Calculated properties

crystal; case; method; remark; E_f per adsorbate at 16.7 nm⁻² (average, referenced to N2(g)) [eV]
an adlayer of atomic N on W(110); 1.14 nm² cell; rev-vdW-DF2; "the surface itself rearranges; a forced packing, past saturation"; -0.93